Q: What does HSE06 hybrid DFT give for DyTb₂Cs₃Te₆ [C2/m] (remark: 4f levels left out)?
A: The computed band gap is 1.88 eV.